First-principles data

We ran SevenNet-l3i5 (machine-learned potential) on Nb3B4 (Immm) and found that its wavenumber of the lowest-lying optical phonon at the Brillouin zone centre (negative if imaginary) is 135.5 1/cm. When Ba2Nb2O7 (C2/m) is calculated with DFT-PBEsol, the wavenumber of the lowest-lying optical phonon at the Brillouin zone centre (negative if imaginary) is 58.37 1/cm, the direction-averaged optical dielectric constant is 3.350 and the orientationally averaged refractive index in the long-wavelength limit is 1.830. When HfCrC (P3m1) is calculated with DFT-PBEsol, the wavenumber of the lowest-lying optical phonon at the Brillouin zone centre (negative if imaginary) is 165.4 1/cm. We ran DFT-PBEsol on Rb2CsKAg4Te4 (C2/m) and found that its wavenumber of the lowest-lying optical phonon at the Brillouin zone centre (negative if imaginary) is 31.54 1/cm.